Computed values

1. α-cristobalite SiO₂(101) with 4.9 Q³ silanols per nm², ordered monolayer of the silanetriol C12H28O3Si (O-H* + R-Si(OH)3 → O-Si(OH)2R* + H2O, R = dodecyl), grafting density 4.9 molecules/nm², 2 per simulation cell: optB88-vdW on rev-vdW-DF2 geometries (remark: this kind of calculation missed its lab check; such changes were mostly too negative; the silanes aren't cross-linked) coating-induced work function change Δφ from the vacuum level shift under flat-band conditions -0.09 eV
2. (0001) face of bare ruthenium, ordered monolayer of the carboxylic acid C7H6O2 (R-COOH → RCOO* + ½ H2, R = phenyl), grafting density 3.17 molecules/nm², 1 per simulation cell: r²SCAN+rVV10 on rev-vdW-DF2 geometries (remark: this kind of calculation missed its lab check; such changes were mostly too negative) work function change upon coating -1.64 eV
3. adsorbate-free monoclinic WO₃(001) surface, ordered monolayer of the alcohol C8H18O (R-OH → RO* + H*, R = octyl, H* on a surface anion), grafting density 3.69 molecules/nm², 2 per simulation cell: BEEF-vdW on rev-vdW-DF2 geometries (remark: this kind of calculation missed its lab check; such changes were mostly too negative; protons moved, so the layer isn't quite the equation's product) coating-induced work function change Δφ from the vacuum level shift under flat-band conditions -1.81 eV
4. pristine (101) face of TiO₂ in the anatase structure, ordered monolayer of the carboxylic acid C19H38O2 (R-COOH → RCOO* + H*, R = octadecyl, H* on a surface anion), grafting density 2.58 molecules/nm², 1 per simulation cell: BEEF-vdW on rev-vdW-DF2 geometries (remark: this kind of calculation missed its lab check; such changes were mostly too negative) coating-induced work function change Δφ from the vacuum level shift under flat-band conditions -1.01 eV
5. uncoated Cu₂O(111) substrate, ordered monolayer of the carboxylic acid C12H22O2 (R-COOH → RCOO* + H*, R = undec-10-enyl, H* on a surface anion), grafting density 3.23 molecules/nm², 1 per simulation cell: BEEF-vdW on rev-vdW-DF2 geometries (remark: this kind of calculation missed its lab check; such changes were mostly too negative; a non-stoichiometric surface may be more stable; protons moved, so the layer isn't quite the equation's product; includes a rearrangement of the surface) coating-induced work function change Δφ from the vacuum level shift under flat-band conditions -1.02 eV
6. (110) face of bare molybdenum, ordered monolayer of the phosphonic acid C4H11O3P (R-PO(OH)2 → RPO3* + H2, R = butyl), grafting density 3.58 molecules/nm², 1 per simulation cell: optB88-vdW on rev-vdW-DF2 geometries (remark: this kind of calculation missed its lab check; such changes were mostly too negative; noisy by about 0.05 eV) work function change upon coating -1.83 eV
7. 4H-SiC(0001), with one OH on each top Si atom, ordered monolayer of the silanetriol C8H20O3Si (O-H* + R-Si(OH)3 → O-Si(OH)2R* + H2O, R = octyl), grafting density 3.49 molecules/nm², 2 per simulation cell: r²SCAN+rVV10 on rev-vdW-DF2 geometries (remark: this kind of calculation missed its lab check; on the hexagonally stacked one of this polytype's two terraces; such changes were mostly too negative; the silanes aren't cross-linked) coating-induced work function change Δφ from the vacuum level shift under flat-band conditions 0.50 eV
8. uncoated TiN(100) substrate, ordered monolayer of the phosphonic acid C18H39O3P (R-PO(OH)2 → RPO3* + H2, R = octadecyl), grafting density 4.48 molecules/nm², 2 per simulation cell: rev-vdW-DF2 (remark: this kind of calculation missed its lab check; such changes were mostly too negative; includes a rearrangement of the surface) work function change upon coating 0.60 eV